Simulation summary

According to r2SCAN+rVV10, Fm-3m Cu(100) on Pm-3m SrZrO3(100) has a shortest film–substrate distance of 2.08 Å and a dipole-induced potential shift at the interface of 2.05 eV.
At the r2SCAN+rVV10 level, a monoclinic NbSb<sub>2</sub>(001)/orthorhombic BaTiO<sub>3</sub>(100) stack shows a shortest film–substrate distance of 2.02 Å and a dipole-induced potential shift at the interface of -0.355 eV.
According to r2SCAN+rVV10, Fm-3m Al(110) on Fdd2 Au2O3(110) has a shortest film–substrate distance of 1.77 Å and a dipole-induced potential shift at the interface of -1.64 eV.
At the r2SCAN+rVV10 level, a spinel ZnRh<sub>2</sub>O<sub>4</sub>(110)/cubic C(110) stack shows a shortest film–substrate distance of 1.40 Å.
According to r2SCAN+rVV10, a cubic TaC(100)/cubic AlAs(110) stack has a shortest film–substrate distance of 2.22 Å and a dipole-induced potential shift at the interface of -1.09 eV.
According to r2SCAN+rVV10, a delafossite PtCoO<sub>2</sub>(0001)/rhombohedral MgTiO<sub>3</sub>(0001) stack, lattice match 3 has a shortest film–substrate distance of 2.08 Å and a dipole-induced potential shift at the interface of 2.84 eV.
According to r2SCAN+rVV10, a rhombohedral Sb(0001)/SiC(110) (F-43m) stack has a shortest film–substrate distance of 2.21 Å and a dipole-induced potential shift at the interface of -0.464 eV.
According to r2SCAN+rVV10, a monoclinic NbTe<sub>2</sub>(10-1)/cubic InAs(110) stack has a shortest film–substrate distance of 2.64 Å and a dipole-induced potential shift at the interface of 0.359 eV.
At the r2SCAN+rVV10 level, an orthorhombic SrSn(111)/tetragonal NiSi<sub>3</sub>P<sub>4</sub>(100) stack, lattice match 2 shows a shortest film–substrate distance of 2.55 Å and a dipole-induced potential shift at the interface of -1.79 eV.
According to r2SCAN+rVV10, an orthorhombic Ta<sub>5</sub>B<sub>6</sub>(010)/L12 VIr<sub>3</sub>(110) stack has a shortest film–substrate distance of 1.91 Å.
According to r2SCAN+rVV10, a tetragonal CoSn<sub>2</sub>(101)/cubic C(100) stack has a shortest film–substrate distance of 2.00 Å and a dipole-induced potential shift at the interface of -1.32 eV.
According to r2SCAN+rVV10, an AlB2-type YSi<sub>2</sub>(10-10)/X<sub>1</sub>-La<sub>2</sub>SiO<sub>5</sub>(10-1) stack has a shortest film–substrate distance of 1.70 Å and a dipole-induced potential shift at the interface of 1.72 eV.
At the r2SCAN+rVV10 level, I4/mmm In(101) on F-43m InAs(111)A shows a shortest film–substrate distance of 2.62 Å and a dipole-induced potential shift at the interface of -0.755 eV.
At the r2SCAN+rVV10 level, a monoclinic NbSe<sub>3</sub>(10-1)/orthorhombic Ba<sub>2</sub>ZnBi<sub>2</sub>(110) stack shows a shortest film–substrate distance of 3.25 Å and a dipole-induced potential shift at the interface of 2.09 eV.
At the r2SCAN+rVV10 level, a cubic LaZn(110)/tetragonal CdZnTe<sub>2</sub>(100) [zincblende (110)] stack, lattice match 3 shows a shortest film–substrate distance of 2.60 Å and a dipole-induced potential shift at the interface of -1.10 eV.
According to r2SCAN+rVV10, a hexagonal TaB<sub>2</sub>(10-12)/chalcopyrite-type CuPN<sub>2</sub>(101) stack has a shortest film–substrate distance of 1.98 Å and a dipole-induced potential shift at the interface of -0.759 eV.
According to r2SCAN+rVV10, a cubic CoSi<sub>2</sub>(111)/rhombohedral CaCO<sub>3</sub>(0001) stack has a shortest film–substrate distance of 1.82 Å and a dipole-induced potential shift at the interface of 1.65 eV.
At the r2SCAN+rVV10 level, a M'-GdTaO<sub>4</sub>(11-1)/SiO<sub>2</sub>(001) (I-42d) stack shows a shortest film–substrate distance of 1.63 Å and a dipole-induced potential shift at the interface of -2.80 eV.
At the r2SCAN+rVV10 level, a hexagonal YB<sub>2</sub>(11-20)/orthorhombic PdSe<sub>2</sub>(001) stack shows a shortest film–substrate distance of 2.03 Å and a dipole-induced potential shift at the interface of -1.80 eV.
At the r2SCAN+rVV10 level, a cubic YB<sub>6</sub>(111)/cubic AlAs(110) stack shows a shortest film–substrate distance of 2.07 Å and a dipole-induced potential shift at the interface of -0.266 eV.
According to r2SCAN+rVV10, a fcc Pb(111)/hexagonal Sc<sub>2</sub>O<sub>2</sub>S(0001) stack has a shortest film–substrate distance of 2.93 Å and a dipole-induced potential shift at the interface of 0.261 eV.
According to r2SCAN+rVV10, a monoclinic CoGe(001)/hexagonal YCuO<sub>2</sub>(10-10) stack has a shortest film–substrate distance of 1.87 Å and a dipole-induced potential shift at the interface of -0.0726 eV.
At the r2SCAN+rVV10 level, an orthorhombic SrCaSn(100)/trigonal SiO<sub>2</sub>(10-10) stack shows a shortest film–substrate distance of 2.15 Å.
At the r2SCAN+rVV10 level, a tetragonal NbP(001)/cubic CdTe(100) stack shows a shortest film–substrate distance of 2.87 Å and a dipole-induced potential shift at the interface of 0.253 eV.